According to ωB97M-V/SMD//B3LYP-D4 with no outer waters, the aqueous equilibrium [Ce(H2O)8]³⁺ + C3H6NO3⁻ ⇌ [Ce(C3H6NO3)(H2O)6]²⁺ + 2 H2O (ligand, in any protonation state: L-serinate) (remark: this method missed its lab check; the method's mean absolute error on like measurements is 9.3 log units) has a log10 of the binding constant at 25 °C of 11.1 and a standard Gibbs energy of reaction at 25 °C of -63.4 kJ/mol.
At the r2SCAN-D4/SMD//B3LYP-D4 with 12 explicit outer waters level, the aqueous equilibrium [Ti(H2O)6]³⁺ + HPO4²⁻ ⇌ [Ti(H2PO4)(OH)(H2O)4]⁺ + H2O (ligand, in any protonation state: phosphate) (remark: the same calculation in ωB97M-V/SMD missed its lab check; the method's mean absolute error on like measurements is 2.9 log units) shows a log10 of the binding constant at 25 °C of 5.9.
According to ωB97M-V/C-PCM//B3LYP-D4 with no outer waters, [Co(H2O)6]²⁺ + C8H4O4²⁻ = [Co(C8H4O4)(H2O)5] + H2O (aqueous) (ligand, in any protonation state: phthalate) (remark: the same calculation in ωB97M-V/SMD missed its lab check) has a log10 of the binding constant at 25 °C of 19.9.
According to LC-ωPBE-D3(BJ)/SMD//B3LYP-D4 with no outer waters, the formation of [Fe(NH2OH)2(H2O)4]²⁺ from [Fe(NH2OH)(H2O)5]²⁺ and NH2OH in aqueous solution with release of H2O (ligand, in any protonation state: hydroxylamine) (remark: the same calculation in ωB97M-V/SMD missed its lab check; the method's mean absolute error on like measurements is 10.4 log units) has a log10 of the binding constant at 25 °C of 3.6.
According to ωB97M-V/SMD//B3LYP-D4 with no outer waters, the reaction of [Sn(C2H3N3)(H2O)3]²⁺ with C2H3N3 in water to give [Sn(C2H3N3)2(H2O)3]²⁺ (ligand, in any protonation state: 1,2,4-triazole) (remark: this method missed its lab check; the method's mean absolute error on like measurements is 9.3 log units) has a log10 of the binding constant at 25 °C of -1.1 and a standard Gibbs energy of reaction at 25 °C of 6.4 kJ/mol.
According to DLPNO-CCSD(T)/CBS//B3LYP-D4 plus ωB97M-V/SMD solvation with no outer waters, the formation of [Pt(C3H4N2)2(H2O)2]²⁺ from [Pt(C3H4N2)(H2O)3]²⁺ and C3H4N2 in aqueous solution with release of H2O (ligand, in any protonation state: pyrazole) (remark: the same calculation in ωB97M-V/SMD missed its lab check; the method's mean absolute error on like measurements is 9.5 log units) has a log10 of the binding constant at 25 °C of 13.6.
According to r2SCAN-D4/SMD//B3LYP-D4 with no outer waters, complex formation in water (SO4²⁻ + [Mo(H2O)6]³⁺ ⇌ [Mo(SO4)(H2O)5]⁺ + H2O) (ligand, in any protonation state: sulfate) (remark: the same calculation in ωB97M-V/SMD missed its lab check; the method's mean absolute error on like measurements is 10.1 log units) has a log10 of the binding constant at 25 °C of 19.3.
According to ωB97M-V/C-PCM//B3LYP-D4 with no outer waters, [Cu(H2O)6]²⁺ + C6H8N3O2⁻ = [Cu(C6H8N3O2)(H2O)4]⁺ + 2 H2O (aqueous) (ligand, in any protonation state: L-histidinate) (remark: the same calculation in ωB97M-V/SMD missed its lab check) has a log10 of the binding constant at 25 °C of 24.9.